Calculated properties

Q: What does r²SCAN give for MgAs2Se4 (C2/m)?
A: The elastic constant (C11) is 29.6 GPa, the elastic constant (C12) is 20.6 GPa, the elastic constant (C13) is 16.0 GPa, the elastic constant (C22) is 92.7 GPa, the elastic constant (C23) is 28.0 GPa and the elastic constant (C33) is 63.2 GPa.

Task: estimate the r2SCAN+U result for CaV4O8 (#8).
Answer: elastic constant (C11) 58.3 GPa, elastic constant (C12) 31.0 GPa, elastic constant (C13) 71.3 GPa, elastic constant (C22) 261 GPa, elastic constant (C23) 75.1 GPa and elastic constant (C33) 170 GPa

Q: What does r²SCAN give for LiSAF (LiSrAlF6) (#14)?
A: The elastic constant (C11) is 106 GPa, the elastic constant (C12) is 43.3 GPa, the elastic constant (C13) is 58.3 GPa, the elastic constant (C22) is 46.8 GPa, the elastic constant (C23) is 23.7 GPa and the elastic constant (C33) is 83.2 GPa.

Q: What does r²SCAN give for Co4Al3Si (#123)?
A: The elastic constant (C11) is 332 GPa, the elastic constant (C12) is 138 GPa, the elastic constant (C13) is 144 GPa, the elastic constant (C33) is 305 GPa, the elastic constant (C44) is 153 GPa and the elastic constant (C66) is 151 GPa.

Task: estimate the r2SCAN+rVV10 result for GeTaS3 (Pnma).
Answer: elastic constant (C11) 22.4 GPa, elastic constant (C12) 7.5 GPa, elastic constant (C13) 16.5 GPa, elastic constant (C22) 134 GPa, elastic constant (C23) 8.2 GPa and elastic constant (C33) 13.7 GPa

Q: What does r²SCAN give for K4P4O12·2H2O (#2)?
A: The elastic constant (C45) is -0.2 GPa, the elastic constant (C46) is 0.7 GPa and the elastic constant (C56) is -1.4 GPa.

Q: What does r²SCAN give for TiNbGe (#129)?
A: The elastic constant (C11) is 218 GPa, the elastic constant (C12) is 151 GPa, the elastic constant (C13) is 99.9 GPa, the elastic constant (C33) is 326 GPa, the elastic constant (C44) is 64.2 GPa and the elastic constant (C66) is 140 GPa.

Experiment gives Ca3Fe2Si3O12 (Ia-3d) a C11 of 289 GPa (andradite, garnet, single crystal, 298 K, 96 mol% andradite), a C12 of 92 GPa (andradite, garnet, single crystal, 298 K, 96 mol% andradite) and a C44 of 85 GPa (andradite, garnet, single crystal, 298 K, 96 mol% andradite).
Q: What does r2SCAN+U give for Ca3Fe2Si3O12 (#230)?
A: The elastic constant (C11) is 285 GPa, the elastic constant (C12) is 90.1 GPa and the elastic constant (C44) is 81.9 GPa.

Task: estimate the r²SCAN result for Ca2Au4Al3 (#64).
Answer: elastic constant (C11) 123 GPa, elastic constant (C12) 54.9 GPa, elastic constant (C13) 83.9 GPa, elastic constant (C22) 137 GPa, elastic constant (C23) 72.8 GPa and elastic constant (C33) 124 GPa

Q: What does r²SCAN give for Mg3Pd2Si (#12)?
A: The elastic constant (C11) is 130 GPa, the elastic constant (C12) is 44.6 GPa, the elastic constant (C13) is 78.4 GPa, the elastic constant (C22) is 118 GPa, the elastic constant (C23) is 48.4 GPa and the elastic constant (C33) is 88.3 GPa.

Q: What does r²SCAN give for Ba2Fe4AsP3 (#38)?
A: The elastic constant (C44) is 39.3 GPa, the elastic constant (C55) is 43.3 GPa and the elastic constant (C66) is 54.9 GPa.

Task: estimate the r2SCAN+rVV10 result for Y2ScSb3 (#12).
Answer: elastic constant (C46) 19.8 GPa

Q: What does r²SCAN give for RhSi3P3 (#1)?
A: The elastic constant (C24) is -2.4 GPa, the elastic constant (C25) is 17.1 GPa, the elastic constant (C26) is 22.2 GPa, the elastic constant (C34) is -15.5 GPa, the elastic constant (C35) is -19.1 GPa and the elastic constant (C36) is -24.5 GPa.

Task: estimate the r²SCAN result for Sr2AgSi2 (#12).
Answer: elastic constant (C11) 70.8 GPa, elastic constant (C12) 37.0 GPa, elastic constant (C13) 19.2 GPa, elastic constant (C22) 88.4 GPa, elastic constant (C23) 37.0 GPa and elastic constant (C33) 86.7 GPa

Q: What does r²SCAN give for ordered Mg0.5Cd0.5S (#12)?
A: The elastic constant (C46) is 8.4 GPa.

Q: What does r²SCAN give for Fe8RhS8 (Fmmm)?
A: The elastic constant (C11) is 127 GPa, the elastic constant (C12) is 69.3 GPa, the elastic constant (C13) is 50.4 GPa, the elastic constant (C22) is 106 GPa, the elastic constant (C23) is 52.4 GPa and the elastic constant (C33) is 144 GPa.